compound & space group & theory & E$_{form}$ [eV per atom] \\
\hline
K$_{5}$Sr$_{2}$As$_{3}$ & I4/mmm & PBE & -0.58 \\